Ti3Ta2Si3 (Ama2, orthorhombic), As incorporated on the Si sublattice (As_Si) (site 3 of 3), 1 in 12 / GGA-PBEsol / substitution energy E_sub: 0.1 eV
HfZr3N4 (R-3m), Sn substituting for Zr (site 2 of 2), 1 in 12 / GGA-PBEsol / substitution energy E_sub: 6.5 eV
ZrPtSi2 (Pmn21, orthorhombic), Zn incorporated on the Pt sublattice (Zn_Pt), 1 in 8 / GGA-PBEsol / substitution energy E_sub: 2.1 eV
HfO2 (Pca21, orthorhombic), N incorporated on the O sublattice (N_O) (3-fold site), 1 in 16 / GGA-PBE / substitution energy E_sub: 5.2 eV
WSSe (P-3m1, trigonal), As incorporated on the S sublattice (As_S), under +1.5% of biaxial strain in the (0001) plane (on the ordered crystal's own axes), 1 in 8 / TPSS (remark: doubtful: it includes the strain energy of another functional's geometry) / substitution energy E_sub: 1.8 eV
Ni4GeSi3 (Pm), Co substituting for Si (site 1 of 3), 1 in 12 / GGA-PBE / substitution energy E_sub: 1.8 eV
Ti2CSn MAX phase, Sb incorporated on the Sn sublattice (Sb_Sn), under +1.6% of biaxial strain in the (0001) plane (on the ordered crystal's own axes), 1 in 8 / r2SCAN+D3(BJ)+SOC (remark: doubtful: it includes the strain energy of another functional's geometry) / substitution energy E_sub: 0.0 eV
Li2CdSiGe2 (R3m, rhombohedral), Pb incorporated on the Li sublattice (Pb_Li) (site 2 of 2), 1 in 8 / TPSS (remark: doubtful: it includes the strain energy of another functional's geometry) / substitution energy E_sub: 1.8 eV
Al2AsSb (P1, triclinic), Se incorporated on the As sublattice (Se_As) (site 3 of 3), 1 in 6 / PET-OMat-S (machine-learned potential) / substitution energy E_sub: 0.0 eV
C15 HfW2 (Fd-3m), Sc substituting for Hf, 1 in 8 / PET-OMat-S (machine-learned potential) / substitution energy E_sub: 0.5 eV
Ga3Al2As5 (Cm), Fe substituting for Ga (site 1 of 3), 1 in 9 / GGA-PBEsol (remark: doubtful) / substitution energy E_sub: 1.9 eV
delta′-NbN, P incorporated on the N sublattice (P_N), 1 in 18 / MACE-MPA-0 (machine-learned potential) / substitution energy E_sub: 3.2 eV
Bi3SbSe3Te3, I incorporated on the Se sublattice (I_Se) (next to 3 Bi) in a sheet, 1 in 6 / GGA-PBE / substitution energy E_sub: 0.3 eV
HfTi5N6 (P-1, triclinic), C incorporated on the N sublattice (C_N) (next to 2 Hf and 4 Ti), 1 in 12 / RPBE (remark: doubtful: it includes the strain energy of another functional's geometry) / substitution energy E_sub: 1.1 eV
ThSiO4 (I41/amd, tetragonal), Y incorporated on the Th sublattice (Y_Th), 1 in 8 / LDA (remark: doubtful: it includes the strain energy of another functional's geometry) / substitution energy E_sub: 3.4 eV
SnSi3O8 (Cmmm, orthorhombic), F incorporated on the O sublattice (F_O) (next to 3 Si), 1 in 32 / GGA-PBEsol / substitution energy E_sub: 2.1 eV